DFT results

* Ba₂Au₅Sb₃ in Ibam: r2SCAN+rVV10 volume per atom 26 Å³ per atom
* Ca₃PdAu in P2₁/c: DFT-r2SCAN volume per atom 27 Å³ per atom